Simulation summary

Compound & Space group & Theory & Calculated VBM–CBM gap [eV] \\
\hline
Co3 Ge2 Nb3 Si1 & P$\bar{6}$ & DFT (PBEsol) & 0.00 \\